## H2(ad) on a Mo(110) slab preloaded with 2.3 C5H4Et groups per nm², supercell area of 1.75 nm²
rev-vdW-DF2 results
remark: an adsorbed state may be short-lived; it may split as it lands
net atoms-in-molecules (AIM) charge of the adsorbate: -0.19 e
work-function difference between the surface with and without the adsorbate: -0.01 eV
upper end of the adsorbate's harmonic vibrational spectrum: 2333 cm-1